When IrRh5Al8 [P2/m, No. 10] ((001) biaxial strain, ε = +0.75%) is calculated with r2SCAN meta-GGA, the V/N is 14.8 Å3/atom.